Computed values

[DFT-PBEsol] cubic Ba3 Ge1 Se4 [Pm-3m, No. 221]: lowest optical phonon at the zone centre (negative if imaginary) = -155.2 cm⁻¹
[DFT-PBE] monoclinic Mo5 N6 Ta1 [C2/m, No. 12] (remark: doubtful: it includes the strain energy of another functional's geometry): energy of formation = -0.55 eV per atom
[AM05] rhombohedral C1 Si1 V1 Zr1 [R3m, No. 160]: density of states within about 0.2 eV of the Fermi level = 0.759 states/eV per atom, mean Fermi velocity = 2.647 10⁵ m/s, spin polarisation near the Fermi level = -4.79 %, largest spin moment on one atom = 0.270 μB
[DFT-r2SCAN] CoAgCu [P3m1] (remark: not the ground state): density of states within about 0.2 eV of the Fermi level = 0.590 states/eV per atom, mean Fermi velocity = 4.943 10⁵ m/s, spin polarisation near the Fermi level = -55.14 %, largest spin moment on one atom = 2.001 μB
[PBE+D3(BJ)] CdHg3Br8 [P-42m], -1% biaxial strain in the (001) plane: volume = 33.1 Å³ per atom
[GLLB-SC] tetragonal Cl5 Cs2 I1 Sn1 [I4mm, No. 107], +3% biaxial strain in the (100) plane: hole mass (harmonic mean over directions) = 1.538 m_e
[PET-OMat-S (machine-learned potential)] ordered In0.5Ga0.5S, 2D form: lowest optical phonon at the zone centre (negative if imaginary) = 44.98 cm⁻¹
[DFT-PBEsol] face-centered cubic nickel, spins alternating (001) planes: density = 9.448 g/cm³, mean distance to the nearest neighbour = 2.442 Å [measured: Ni (Fm-3m): density = 8.902 g/cm³ (at STP)]
[DFT-PBEsol] BaPdNiAs2 [I-4m2]: lattice constant a = 4.268 Å, lattice constant c = 11.24 Å, density = 7.335 g/cm³, mean distance to the nearest neighbour = 2.637 Å, shortest distance from As to its first shell of neighbours = 2.439 Å, longest distance from As to its first shell of neighbours = 2.439 Å
[DFT-PBEsol] monoclinic O6 Sc1 Sr2 Ta1 [C2/c, No. 15], +0.5% biaxial strain in the (001) plane: lattice constant a = 8.018 Å, lattice constant b = 8.135 Å, lattice constant c = 7.967 Å, density = 6.354 g/cm³, mean distance to the nearest neighbour = 2.115 Å, shortest distance from Sc to its first shell of neighbours = 2.077 Å
[DFT-PBEsol] trigonal Al1 Ga1 In1 P3 [P3m1, No. 156]: energy of formation = -0.37 eV per atom
[SCAN] hexagonal palladium monoantimonide (PdSb) [P6_3/mmc, No. 194], started as wurtzite (remark: doubtful): mean Fermi velocity = 6.720 10⁵ m/s